compound; symmetry; theory; remark; result; measured
Hf2GaB; R3m; MS-B86bl; doubtful: it includes the strain energy of another functional's geometry; E_f -0.42 eV/atom; -
vanadium disilicide; #139; WC; -; computed band-gap energy 0.00 eV; VSi2 (P6222): band gap 0 eV (a metal, no gap)